transition-state theory on r²SCAN+rVV10 predicts that the reaction In-O-H* + Ti(OMe)4 → In-O-Ti(OMe)3* + MeOH (next cycle's ligand exchange; following O-H* + InMe3 → O-InMe2* + CH4 and then O-InMe2* + H2O → O-InMe(OH)* + CH4 and then O-InMe(OH)* + H2O → O-In(OH)2* + CH4; the grafted In is bonded to one O and one OH of the surface) on α-cristobalite SiO2(101) surface with 4.9 single silanol groups/nm² (cell area 1.63 nm²) (remark: this method missed its lab check on barriers; the products lie above the transition state; the starting surface has a lower form) has a log10 of the rate constant (s⁻¹) for reaction from the adsorbed state at 100 °C of 1.8, a log10 of the rate constant (s⁻¹) for reaction from the adsorbed state at 200 °C of 4.3, a log10 of the rate constant (s⁻¹) for reaction from the adsorbed state at 300 °C of 5.8 and a log10 of the rate constant (s⁻¹) for reaction from the adsorbed state at 400 °C of 7.0.
transition-state theory on r²SCAN+rVV10 gives the reaction Cl* + H* → HCl(g) (recombinative desorption) at two bonded surface atoms (In-Cl and P-H) on otherwise clean InP(111)A-2×2 (1.80 nm² cell) (remark: this method missed its lab check on barriers; the products lie above the transition state) a log10 k (k in s⁻¹) at 400 °C of 4.6, a log10 k (k in s⁻¹) at 550 °C of 6.1 and a log10 k (k in s⁻¹) at 700 °C of 7.2.